Task: estimate the r2SCAN result for VMn₂Zn (P4/mmm, #123) (remark: doubtful).
Answer: frequency of the lowest Γ-point optical mode (negative values denote imaginary frequencies) 169.4 cm⁻¹

Task: estimate the SevenNet-0 (machine-learned potential) result for La3Pd2Ag (R-3c).
Answer: frequency of the lowest Γ-point optical mode (negative values denote imaginary frequencies) 40.75 cm⁻¹

Task: estimate the PBEsol result for MgLaYAl (F-43m, #216).
Answer: frequency of the lowest Γ-point optical mode (negative values denote imaginary frequencies) 140.4 cm⁻¹

Q: What does PBEsol give for Ti₃GaC (C2/m, #12)?
A: The frequency of the lowest Γ-point optical mode (negative values denote imaginary frequencies) is 123.8 cm⁻¹.

Task: estimate the PBEsol result for SrAuAg (P-6m2, #187).
Answer: frequency of the lowest Γ-point optical mode (negative values denote imaginary frequencies) 62.18 cm⁻¹

Task: estimate the SevenNet-l3i5 (machine-learned potential) result for BaSr₈Ca₄ (I4/m, #87).
Answer: frequency of the lowest Γ-point optical mode (negative values denote imaginary frequencies) 33.39 cm⁻¹

Task: estimate the MACE-MPA-0 (machine-learned potential) result for PdPt₂Sb₂ (R-3m, #166).
Answer: frequency of the lowest Γ-point optical mode (negative values denote imaginary frequencies) 63.74 cm⁻¹

Q: What does EAM (force field) give for TiTaMo4 (Cmmm)?
A: The frequency of the lowest Γ-point optical mode (negative values denote imaginary frequencies) is 119.3 cm⁻¹.

Q: What does PET-OMat-S+D3(BJ) (machine-learned potential) give for AgCrO₃F (C2/m, #12)?
A: The frequency of the lowest Γ-point optical mode (negative values denote imaginary frequencies) is 40.87 cm⁻¹.

Task: estimate the PBEsol result for CrFeSi (F-43m, #216).
Answer: frequency of the lowest Γ-point optical mode (negative values denote imaginary frequencies) 274.4 cm⁻¹

Task: estimate the PBEsol result for LaCuO3 (Ama2).
Answer: frequency of the lowest Γ-point optical mode (negative values denote imaginary frequencies) 108.8 cm⁻¹

Task: estimate the PBEsol result for Fe6Co (R-3m).
Answer: frequency of the lowest Γ-point optical mode (negative values denote imaginary frequencies) 190.8 cm⁻¹